{"compound": "MgIr2CoC", "space_group": "P4/mmm", "method": "r2SCAN meta-GGA", "remark": "doubtful", "maximum local spin moment [Bohr magnetons]": 1.617}
{"compound": "MoRh2Al3", "space_group": "P4/mmm", "method": "DFT-LDA", "net magnetization [Bohr magnetons per atom]": 0.00}
{"compound": "Ta2Al3", "space_group": "C2/m", "method": "r2SCAN meta-GGA", "atomic volume [A^3/atom]": 16.4}
{"compound": "Nb2SiC", "space_group": "P63/mmc", "method": "PBEsol+DMFT", "calculated band gap [eV]": 0.00}
{"compound": "ZrCuSiAs-type LaZnAsO", "space_group": "P4/nmm", "method": "r2SCAN+rVV10", "50th-percentile optical transition energy [eV]": 4.348}
{"compound": "HfIrSi", "space_group": "Pnma", "method": "DFT-LDA", "density of states N(E) averaged over approximately EF ± 0.4 eV [states/eV per atom]": 0.512}
{"compound": "Hf2Zr2RuRh3", "space_group": "Amm2", "system": "1 + 1 superlattice", "method": "MS0", "remark": "doubtful: it includes the strain energy of another functional's geometry", "formation energy [eV atom⁻¹]": -0.88}
{"compound": "zinc-blende gallium nitride", "method": "DFT-LDA", "B0 [GPa]": 199, "observed": "GaN (hexagonal, P63mc): bulk modulus 188 GPa"}
{"compound": "ZnWN2", "space_group": "P63mc", "method": "SOGGA", "density of states N(E) averaged over approximately EF ± 0.4 eV [states/eV per atom]": 0.054}
{"compound": "TaPdPtNi", "space_group": "P4/mmm", "system": "m/n superlattice, m = 2, n = 2", "method": "DFT (PBEsol)", "formation energy [eV atom⁻¹]": -0.56}
{"compound": "Pd5Pt5Ru2", "space_group": "Pmma", "system": "2 + 2 superlattice", "method": "r2SCAN meta-GGA", "calculated band gap [eV]": 0.00}
{"compound": "SrCaGe2N2", "space_group": "P21/m", "system": "m/n superlattice, m = 2, n = 2", "method": "DFT (PBEsol)", "density of states N(E) averaged over approximately EF ± 0.4 eV [states/eV per atom]": 0.186, "VRH shear modulus G [GPa]": 47.73, "E_Hill [GPa]": 119.4, "polycrystalline Poisson's ratio ν (Hill average)": 0.251, "vL (polycrystal) [km s⁻¹]": 5.381, "vt (polycrystal) [km s⁻¹]": 3.102}
{"compound": "Mg2RuAg", "space_group": "P4/mmm", "method": "RPA@r2SCAN", "formation energy [eV atom⁻¹]": -0.05}
{"compound": "BaAgS2", "space_group": "Cmcm", "method": "r2SCAN+rVV10", "atomic volume [A^3/atom]": 26.0}
{"compound": "TiGaRuIr", "space_group": "R-3m", "system": "m/n superlattice, m = 4, n = 4", "method": "r2SCAN meta-GGA", "atomic volume [A^3/atom]": 14.1}
{"compound": "KAgBr2", "space_group": "Pmmn", "system": "m/n superlattice, m = 2, n = 2", "method": "DFT-LDA", "atomic volume [A^3/atom]": 26.9}
{"compound": "Ir2GaGe", "space_group": "P21/c", "system": "m/n superlattice, m = 2, n = 2", "method": "PET-OMat-S (machine-learned potential)", "B0 [GPa]": 172}
{"compound": "U2SbAsSe2", "space_group": "P-4m2", "system": "m/n superlattice, m = 1, n = 1", "method": "HSE06 hybrid DFT", "density of states N(E) averaged over approximately EF ± 0.4 eV [states/eV per atom]": 0.374, "DOS spin polarization near EF [%]": 62.10, "maximum local spin moment [Bohr magnetons]": 2.469}
{"compound": "Sc2InS", "space_group": "P63/mmc", "method": "v2-sregTM", "density of states N(E) averaged over approximately EF ± 0.4 eV [states/eV per atom]": 0.531}
{"compound": "MnS2", "space_group": "P63/mmc", "method": "rev-vdW-DF2", "formation energy [eV atom⁻¹]": -0.63, "observed": "MnS2 (hauerite, Pa-3): formation enthalpy -223.8 kJ/mol (298 K)"}
{"compound": "BaSrCd2Sb4", "space_group": "P4mm", "system": "m/n superlattice, m = 1, n = 1", "method": "PBEsol+D3(BJ)", "atomic volume [A^3/atom]": 27.7}
{"compound": "FeRuAl2", "space_group": "P4/mmm", "method": "SevenNet-l3i5 (machine-learned potential)", "atomic volume [A^3/atom]": 13.0}
{"compound": "NbSe (niobium monoselenide)", "space_group": "P-6m2", "method": "r2SCAN meta-GGA", "density of states N(E) averaged over approximately EF ± 0.4 eV [states/eV per atom]": 0.637}
{"compound": "BaSrFeRuO6", "space_group": "F-43m", "system": "m/n superlattice, m = 1, n = 1", "method": "PET-OMat-S (machine-learned potential)", "remark": "not the ground state", "B0 [GPa]": 147}